{"formula": "monoclinic V3Ti5C2N2", "sg": "Cm", "xc": "DFT-r2SCAN", "unit-cell edge length a [angstrom]": 6.938, "b-axis length [angstrom]": 6.841, "c-axis length [angstrom]": 6.021}
{"formula": "(100)-oriented tetragonal NbTaTi2N4 surface", "sg": "I4/mmm", "case": "8.6 Å thick film", "xc": "MACE-MPA-0 (machine-learned potential)", "specific surface energy [J m-2]": 1.07}
{"formula": "PbSnS2", "sg": "R3m", "case": "Ge substituting for Sn, 1 in 7", "xc": "DFT (LDA)", "remark": "doubtful: it includes the strain energy of another functional's geometry", "ΔE_sub [eV]": 0.40}
{"formula": "rhombohedral Mo3NbTi4C4", "sg": "R3m", "xc": "r2SCAN+D3(BJ)-ATM", "density of states within about 0.4 eV of the Fermi energy [states/eV per atom]": 0.750}
{"formula": "(10-10)-oriented hexagonal Ru2Cr surface", "sg": "P6_3/mmc", "case": "10.7 Å thick film", "xc": "PBEsol+DMFT", "maximum dynamically screened moment of a d shell in the paramagnetic state [μB]": 2.824, "largest instantaneous d-shell moment m_inst [μB]": 3.325}
{"formula": "Al5GaAsP5", "sg": "R3", "xc": "DFT-HSE06", "calculated band gap [eV]": 2.52}
{"formula": "cubic CoLiC4O4", "sg": "P-43m", "case": "B-for-C substitution, with 12.5% boron", "xc": "TASK", "calculated width of the largest electronic gap close to E_F [eV]": 2.771, "calculated energy gap between occupied and unoccupied states [eV]": 1.449}
{"formula": "rhombohedral InZn3ScO6", "sg": "R3m", "case": "neutral Zn vacancy defect (site 3 of 3), cell size N_atoms = 33", "xc": "SOGGA", "remark": "doubtful", "total spin magnetic moment of the cell [μB]": 0.193, "largest atomic spin magnetic moment [μB]": 0.146}